Simulation summary

| Formula | Case | Theory | Remark | Result |
|---|---|---|---|---|
| amorphous gallium zinc oxide with an atomic Ga:Zn ratio of 1:5 | O atom (bonded to 1 Ga and 3 Zn; to 1 Ga and 2 Zn without the defect; 2.94 Å from the defect) at an O vacancy (charge 0; the missing O was bonded to 1 Ga and 3 Zn; nearest metals Ga at 1.4 Å, Zn at 1.7 Å, Zn at 2.0 Å, Zn at 2.3 Å and Zn at 3.4 Å) | LAK on r2SCAN geometries | such values missed their lab check; a learned potential made the glass | oxygen-17 quadrupolar coupling C_Q 3.55 MHz |
| amorphous mixed oxide of indium, gallium and zinc in the atomic proportions 10:1:1 | O atom (bonded to 3 In at 2.02 to 2.18 Å), sample 5, generated by quenching, no defect introduced | r2SCAN with semicore states | such values missed their lab check; a learned potential made the glass | oxygen-17 quadrupolar coupling C_Q 2.32 MHz |
| amorphous mixed oxide of indium, gallium and zinc in the atomic proportions 2:3:1 | O atom (bonded to 2 In and 2 Ga; to 1 In and 2 Ga without the defect; 3.34 Å from the defect) at an O vacancy holding one H (charge +1; as H on metal; the missing O was bonded to 1 In and 2 Ga; nearest metals Ga at 1.8 Å, In at 1.9 Å, Ga at 2.8 Å, Ga at 3.3 Å and Ga at 3.4 Å) | HSE06 on r2SCAN geometries | such values missed their lab check; a learned potential made the glass | oxygen-17 quadrupolar coupling C_Q -2.45 MHz |
| amorphous mixed oxide of indium, gallium and zinc in the atomic proportions 4:2:3 | O atom (bonded to 1 In, 1 Ga and 2 Zn; 3.41 Å from the defect) at interstitial H (charge +1; as a hydroxyl; nearest metals In at 2.6 Å, In at 2.7 Å, In at 2.8 Å, In at 2.9 Å and Ga at 3.1 Å) | HSE06 on r2SCAN geometries | such values missed their lab check; a learned potential made the glass | oxygen-17 quadrupolar coupling C_Q -1.93 MHz |
| amorphous In-Ga-Zn oxide (In:Ga:Zn = 3:2:1) | O atom (bonded to 3 In; 2.99 Å from the defect) at an O vacancy (charge +2; the missing O was bonded to 4 In; nearest metals In at 2.3 Å, In at 2.4 Å, In at 2.6 Å, In at 2.7 Å and Ga at 3.3 Å) | LAK on r2SCAN geometries | such values missed their lab check; a learned potential made the glass; the structure isn't a minimum in HSE06 | oxygen-17 quadrupolar coupling C_Q 4.66 MHz |
| amorphous indium gallium oxide with an atomic In:Ga ratio of 2:1 | O atom (bonded to 1 In and 2 Ga; to 2 In and 2 Ga without the defect; 3.88 Å from the defect) at an O vacancy (charge 0; the missing O was bonded to 1 In and 2 Ga; nearest metals In at 1.5 Å, Ga at 1.9 Å, In at 3.2 Å, Ga at 3.2 Å and Ga at 3.4 Å) | r²SCAN | such values missed their lab check; a learned potential made the glass; includes a lasting rearrangement of the glass | oxygen-17 quadrupolar coupling C_Q 4.55 MHz; electric field gradient asymmetry parameter 0.39 |
| a-InGaZnO4 (low density, 5.24 g/cc) | O atom (bonded to 2 Ga and 1 Zn; 2.97 Å from the defect) at an O vacancy holding one H (charge -1; as H on metal; the missing O was bonded to 2 In and 1 Zn; nearest metals In at 1.5 Å, In at 1.8 Å, Zn at 2.1 Å, Ga at 3.3 Å and Zn at 3.5 Å) | HSE06 on r2SCAN geometries | such values missed their lab check; a learned potential made the glass; it may ionize in a larger cell; metals trap two of the electrons, and in HSE06 such forms are almost never as stable as charge +1; the sign means little, as η is near 1 | oxygen-17 quadrupolar coupling C_Q -3.55 MHz |
| amorphous indium gallium oxide with an atomic In:Ga ratio of 1:2 | O atom (of a hydroxyl; neighbours Ga at 1.96 Å (which has 5 O), In at 2.17 Å (4 O); H at 0.978 Å; 0.98 Å from the defect) at interstitial H (charge -1; as a hydroxyl; nearest metals Ga at 2.4 Å, In at 2.8 Å, Ga at 2.9 Å, Ga at 3.1 Å and Ga at 3.4 Å) | HSE06 on r2SCAN geometries | such values missed their lab check; a learned potential made the glass; metals trap two of the electrons, and in HSE06 such forms are almost never as stable as charge +1; the sign means little, as η is near 1 | oxygen-17 quadrupolar coupling C_Q 6.18 MHz; electric field gradient asymmetry parameter 0.93 |